Simulation summary

Formula	Space group	Case	Method	Result	experimental value
orthorhombic GaAl$_{4}$As$_{5}$	Cmc2$_{1}$	temperature: 300	Boltzmann equation in r2SCAN+rVV10	average lattice thermal conductivity at room temperature (r2SCAN+rVV10) 38.7 W/(m·K); lattice thermal conductivity along the least conductive direction at room temperature (BTE, r2SCAN) 33.26 W/(m·K); r2SCAN Boltzmann-transport lattice thermal conductivity anisotropy (highest/lowest direction) at room temperature 1.28; mean ratio of phonon line width to phonon frequency at room temperature (DFT-BTE, r2SCAN) 0.32 %; off-diagonal share of the lattice thermal conductivity at room temperature from r2SCAN Boltzmann transport 0.61 %	-
CdSnP$_{2}$ chalcopyrite	-	temperature: 300	Boltzmann equation in r2SCAN+rVV10	average lattice thermal conductivity at room temperature (r2SCAN+rVV10) 16.8 W/(m·K); lattice thermal conductivity along the least conductive direction at room temperature (BTE, r2SCAN) 16.69 W/(m·K); r2SCAN Boltzmann-transport lattice thermal conductivity anisotropy (highest/lowest direction) at room temperature 1.01; mean ratio of phonon line width to phonon frequency at room temperature (DFT-BTE, r2SCAN) 0.48 %; off-diagonal share of the lattice thermal conductivity at room temperature from r2SCAN Boltzmann transport 0.61 %	thermal conductivity = 14 W/(m K) (chalcopyrite, 300 K)
Ti2Co2SnTe	I-42d	temperature: 300	Boltzmann equation in r2SCAN+rVV10	average lattice thermal conductivity at room temperature (r2SCAN+rVV10) 20.0 W/(m·K); lattice thermal conductivity along the least conductive direction at room temperature (BTE, r2SCAN) 18.62 W/(m·K); r2SCAN Boltzmann-transport lattice thermal conductivity anisotropy (highest/lowest direction) at room temperature 1.11; mean ratio of phonon line width to phonon frequency at room temperature (DFT-BTE, r2SCAN) 0.42 %; off-diagonal share of the lattice thermal conductivity at room temperature from r2SCAN Boltzmann transport 2.24 %	-
chalcopyrite MgSiP$_{2}$	I$\bar{4}$2d	temperature: 300	Boltzmann equation in r2SCAN+rVV10	average lattice thermal conductivity at room temperature (r2SCAN+rVV10) 25.5 W/(m·K); lattice thermal conductivity along the least conductive direction at room temperature (BTE, r2SCAN) 24.82 W/(m·K); r2SCAN Boltzmann-transport lattice thermal conductivity anisotropy (highest/lowest direction) at room temperature 1.04; mean ratio of phonon line width to phonon frequency at room temperature (DFT-BTE, r2SCAN) 0.59 %; off-diagonal share of the lattice thermal conductivity at room temperature from r2SCAN Boltzmann transport 0.97 %	-
monoclinic In$_{3}$Ir$_{5}$S$_{12}$	C2/c	temperature: 300	Boltzmann equation in r2SCAN+rVV10	average lattice thermal conductivity at room temperature (r2SCAN+rVV10) 11.3 W/(m·K); lattice thermal conductivity along the least conductive direction at room temperature (BTE, r2SCAN) 10.34 W/(m·K); r2SCAN Boltzmann-transport lattice thermal conductivity anisotropy (highest/lowest direction) at room temperature 1.15; mean ratio of phonon line width to phonon frequency at room temperature (DFT-BTE, r2SCAN) 0.53 %; off-diagonal share of the lattice thermal conductivity at room temperature from r2SCAN Boltzmann transport 1.75 %	-
tetragonal ZnBeTe$_{2}$	P$\bar{4}$m2	temperature: 300	Boltzmann equation in r2SCAN+rVV10	average lattice thermal conductivity at room temperature (r2SCAN+rVV10) 21.4 W/(m·K); lattice thermal conductivity along the least conductive direction at room temperature (BTE, r2SCAN) 18.86 W/(m·K); r2SCAN Boltzmann-transport lattice thermal conductivity anisotropy (highest/lowest direction) at room temperature 1.20; mean ratio of phonon line width to phonon frequency at room temperature (DFT-BTE, r2SCAN) 0.50 %; off-diagonal share of the lattice thermal conductivity at room temperature from r2SCAN Boltzmann transport 0.19 %	-
monoclinic NaTlGa2Te3	C2/m	temperature: 300	Boltzmann equation in r2SCAN+rVV10	average lattice thermal conductivity at room temperature (r2SCAN+rVV10) 0.65 W/(m·K); lattice thermal conductivity along the least conductive direction at room temperature (BTE, r2SCAN) 0.57 W/(m·K); r2SCAN Boltzmann-transport lattice thermal conductivity anisotropy (highest/lowest direction) at room temperature 1.41; mean ratio of phonon line width to phonon frequency at room temperature (DFT-BTE, r2SCAN) 5.87 %; off-diagonal share of the lattice thermal conductivity at room temperature from r2SCAN Boltzmann transport 21.71 %	-
PtSnS4	P-3m1	temperature: 300	Boltzmann equation in r2SCAN+rVV10	average lattice thermal conductivity at room temperature (r2SCAN+rVV10) 33.3 W/(m·K); lattice thermal conductivity along the least conductive direction at room temperature (BTE, r2SCAN) 1.38 W/(m·K); r2SCAN Boltzmann-transport lattice thermal conductivity anisotropy (highest/lowest direction) at room temperature 35.70; mean ratio of phonon line width to phonon frequency at room temperature (DFT-BTE, r2SCAN) 1.10 %; off-diagonal share of the lattice thermal conductivity at room temperature from r2SCAN Boltzmann transport 0.00 %	-
Tl2MgSnSe4	I-42m	temperature: 300	Boltzmann equation in r2SCAN+rVV10	average lattice thermal conductivity at room temperature (r2SCAN+rVV10) 0.52 W/(m·K); lattice thermal conductivity along the least conductive direction at room temperature (BTE, r2SCAN) 0.31 W/(m·K); r2SCAN Boltzmann-transport lattice thermal conductivity anisotropy (highest/lowest direction) at room temperature 3.09; mean ratio of phonon line width to phonon frequency at room temperature (DFT-BTE, r2SCAN) 6.91 %; off-diagonal share of the lattice thermal conductivity at room temperature from r2SCAN Boltzmann transport 19.63 %	-
KBaP	Pnma	temperature: 300	Boltzmann equation in r2SCAN+rVV10	average lattice thermal conductivity at room temperature (r2SCAN+rVV10) 1.15 W/(m·K); lattice thermal conductivity along the least conductive direction at room temperature (BTE, r2SCAN) 1.13 W/(m·K); r2SCAN Boltzmann-transport lattice thermal conductivity anisotropy (highest/lowest direction) at room temperature 1.03; mean ratio of phonon line width to phonon frequency at room temperature (DFT-BTE, r2SCAN) 3.72 %; off-diagonal share of the lattice thermal conductivity at room temperature from r2SCAN Boltzmann transport 12.25 %	-
MgAl2As2Se	Pmn21	temperature: 300	Boltzmann equation in r2SCAN+rVV10	average lattice thermal conductivity at room temperature (r2SCAN+rVV10) 20.1 W/(m·K); mean ratio of phonon line width to phonon frequency at room temperature (DFT-BTE, r2SCAN) 0.41 %	-
rhombohedral SnReO$_{3}$	R$\bar{3}$	temperature: 300	Boltzmann equation in r2SCAN+rVV10	average lattice thermal conductivity at room temperature (r2SCAN+rVV10) 10.3 W/(m·K); lattice thermal conductivity along the least conductive direction at room temperature (BTE, r2SCAN) 3.24 W/(m·K); r2SCAN Boltzmann-transport lattice thermal conductivity anisotropy (highest/lowest direction) at room temperature 4.27; mean ratio of phonon line width to phonon frequency at room temperature (DFT-BTE, r2SCAN) 0.80 %; off-diagonal share of the lattice thermal conductivity at room temperature from r2SCAN Boltzmann transport 1.00 %	-
OsV2S6	P63/mcm	temperature: 300	Boltzmann equation in r2SCAN+rVV10	average lattice thermal conductivity at room temperature (r2SCAN+rVV10) 34.6 W/(m·K); lattice thermal conductivity along the least conductive direction at room temperature (BTE, r2SCAN) 2.10 W/(m·K); r2SCAN Boltzmann-transport lattice thermal conductivity anisotropy (highest/lowest direction) at room temperature 24.18; mean ratio of phonon line width to phonon frequency at room temperature (DFT-BTE, r2SCAN) 0.30 %; off-diagonal share of the lattice thermal conductivity at room temperature from r2SCAN Boltzmann transport 0.47 %	-
tetragonal In$_{2}$AsP	I$\bar{4}$2d	temperature: 300	Boltzmann equation in r2SCAN+rVV10	average lattice thermal conductivity at room temperature (r2SCAN+rVV10) 35.1 W/(m·K); lattice thermal conductivity along the least conductive direction at room temperature (BTE, r2SCAN) 34.38 W/(m·K); r2SCAN Boltzmann-transport lattice thermal conductivity anisotropy (highest/lowest direction) at room temperature 1.03; mean ratio of phonon line width to phonon frequency at room temperature (DFT-BTE, r2SCAN) 0.80 %; off-diagonal share of the lattice thermal conductivity at room temperature from r2SCAN Boltzmann transport 1.00 %	-
monoclinic BaAs$_{2}$O$_{6}$	C2	temperature: 300	Boltzmann equation in r2SCAN+rVV10	average lattice thermal conductivity at room temperature (r2SCAN+rVV10) 0.80 W/(m·K); lattice thermal conductivity along the least conductive direction at room temperature (BTE, r2SCAN) 0.74 W/(m·K); r2SCAN Boltzmann-transport lattice thermal conductivity anisotropy (highest/lowest direction) at room temperature 1.22; mean ratio of phonon line width to phonon frequency at room temperature (DFT-BTE, r2SCAN) 6.80 %; off-diagonal share of the lattice thermal conductivity at room temperature from r2SCAN Boltzmann transport 51.00 %	-
monoclinic Cs3AlBi2	C2/m	temperature: 300	Boltzmann equation in r2SCAN+rVV10	average lattice thermal conductivity at room temperature (r2SCAN+rVV10) 0.26 W/(m·K); lattice thermal conductivity along the least conductive direction at room temperature (BTE, r2SCAN) 0.22 W/(m·K); r2SCAN Boltzmann-transport lattice thermal conductivity anisotropy (highest/lowest direction) at room temperature 1.39; mean ratio of phonon line width to phonon frequency at room temperature (DFT-BTE, r2SCAN) 4.60 %; off-diagonal share of the lattice thermal conductivity at room temperature from r2SCAN Boltzmann transport 27.02 %	-